RuCoFeGe in F-43m, transition: Curie
functional: r²SCAN linear response
Curie temperature TC in the mean-field approximation (linear-response method): 1558 K
linear-response Curie–Weiss temperature ΘCW: 1199 K
magnon band width W_mag (linear-response method): 708 meV
spin-wave stiffness D from linear response: 662 meV Å²

C15 HfFe2 in Fd-3m, transition: Curie
functional: PBE linear response, mean field
Curie temperature TC in the mean-field approximation (linear-response method): 1189 K

A-site-ordered perovskite Mn4Cu3CaO12, transition: Curie
functional: PBE+U linear response, mean field
Curie temperature TC in the mean-field approximation (linear-response method): 211 K

Cu2FeO4 in I41/amd, transition: Curie
functional: PBE linear response, mean field
Curie temperature TC in the mean-field approximation (linear-response method): 1235 K

Ru2LaKO6 in R32, transition: Curie
functional: r²SCAN linear response, mean field
Curie temperature TC in the mean-field approximation (linear-response method): 736 K

MnCoS2 in Pna2_1, transition: Curie
functional: r²SCAN linear response, mean field
Curie temperature TC in the mean-field approximation (linear-response method): 556 K

SnFe7 in Im-3m, transition: Curie
functional: PBE linear response, mean field
Curie temperature TC in the mean-field approximation (linear-response method): 1631 K

Ru3ZrSr4O12 in P2_1/c, transition: Curie
functional: r²SCAN linear response
Curie temperature TC in the mean-field approximation (linear-response method): 653 K
linear-response Curie–Weiss temperature ΘCW: 653 K
magnon band width W_mag (linear-response method): 293 meV
spin-wave stiffness D from linear response: 462 meV Å²